crystal; space group; theory; remark; electron mean free path at 295 K, as ρλ over the phonon-limited resistivity [nm]; current-weighted electron mean free path at 295 K [nm]
cubic LiIrAl2; Fm-3m, cubic; PBEsol + Boltzmann transport; the same calculation in r2SCAN missed its lab check; 8.91; 10.3